DFT results

1. beta-trisilicon tetranitride, C_Si-Ti_Si complex, q = -2, point group C1: PBEsol at r²SCAN's lattice (remark: the ground state's spin is unsure; the defect has a further local mode, which wasn't calculated; further local modes may be missing) bond length C-N (the shortest at the defect) 1.411 Å
2. α-quartz silicon(IV) oxide, C_O-N_O complex, q = +1, point group C1: RPBE at r²SCAN's lattice bond length C-N (at the defect) 1.338 Å
3. HfO₂(1̄11) (monoclinic, clean surface), C atom (in C4H12NSi; bonded to N and 3 C) of reacted SiH2(NHtBu)2 (split into C4H12NSi (on Hf and O) and C4H10N (on Hf)), surface concentration Γ = 0.76 nm⁻²: r²SCAN+rVV10 (remark: other products may be lower) bond length C-N 1.51 Å, shortest bond length C-C 1.52 Å, longest bond length C-C 1.53 Å, height above the adsorbate-free surface's top heavy atom 2.5 Å
4. non-crystalline Al₂O₃ carrying 7.2 OH per nm² of surface, C atom (bonded to 2 N, and to Al of the surface) of intact adsorbed 1,3-dimethylimidazol-2-ylidene, surface concentration Γ = 0.90 nm⁻²: r²SCAN+rVV10 (remark: one small patch, and a learned potential made the glass; the surface is metastable, as it has a lower form) bond length C-N 1.36 Å, bond length C-Al (to the surface) 2.09 Å, height above the adsorbate-free surface's top heavy atom 0.3 Å